DFT results

tetragonal RbGeBr2Cl (P4/mmm) / r2SCAN + SOC / spin-splitting energy ΔE (VB): 0.00 meV / valence-band spin-splitting constant: 0.00 eV Å / magnitude of the conduction-band spin splitting: 0.00 meV / conduction band spin splitting parameter αc: 0.00 eV Å
Ba2In2O5 (Ima2) / r2SCAN + SOC / spin-splitting energy ΔE (VB): 0.00 meV / magnitude of the conduction-band spin splitting: 0.00 meV